Calculated properties

formula  case  theory  absolute HOMO level on the vacuum scale, atom side [eV]  lowest unoccupied level relative to vacuum on the atom side [eV]
single Zr atom on freestanding monolayer 1H-MoTe<sub>2</sub> with a V_Mo defect  where it lands, in a periodic sheet of 62 atoms  HSE06+rVV10 on r2SCAN+rVV10 geometries  -4.50  -3.84